DFT results

Q: What does r2SCAN+rVV10 give for H2 adsorbed on methylated amorphous SiO2 (a model of SiOCH), with 2.8 Si-CH3 and 1.4 OH per nm², carrying the product of O-H* + Ru(cymene)(chd) → O-Ru(cymene)(chd·H)* (simulation cell cross-section 1.45 nm²) (remark: one patch of a glass that a learned potential made; the slab may have a lower form)?
A: The smallest adsorbate–substrate H–H separation is 2.38 angstrom and the Bader net charge of the adsorbate is 0.00 e.